First-principles data

With MACE-MPA-0 (machine-learned potential), we obtain for SnPdAg2 (space group Pm) a lowest ω_opt(Γ) (< 0 if imaginary) of 44.36 cm-1.
Calculations on Mo2HfN3 (space group C2/m) (uniaxial strain ε = -0.8% along [010]) with GGA-PBE yield a DOS near EF (about ±0.4 eV) of 0.370 states/eV per atom, a strain energy of 0.949 meV per atom and a uniaxial stress (tension positive) of -3.058 GPa.
Calculations on a sheet of CoNiO4 (-2% uniaxial strain along a shortest lattice vector) with GGA-PBEsol yield a vacuum work function of 7.62 eV.
With GGA-PBEsol, we obtain for ordered Cd0.5Mg0.5S0.5Te0.5 (space group P3m1) a ρ of 4.335 g cm⁻³, an average distance from each atom to its closest neighbor of 2.547 angstrom, an a-axis lattice constant of 4.314 angstrom, a unit-cell parameter c of 7.043 angstrom and a mean distance between the magnesium site and the 4 closest atoms of 2.652 angstrom.
Calculations on ordered Sc0.5In0.5N (space group R-3m) with GGA-PBE (remark: without LO-TO splitting) yield an ω_max(Γ) of 562 cm-1.
With GGA-PBE, we obtain for LuScLa2O6 (space group P3m1) a theoretical bandgap energy of 3.50 eV.
Calculations on Li5In3O4 (space group P2) with SevenNet-l3i5 (machine-learned potential) yield a ΔHf of -1.31 eV per atom.
With GFN1-xTB (tight binding), we obtain for Al3Ga3AsP5 (space group P1) a mean atomic volume of 22.0 A^3/atom.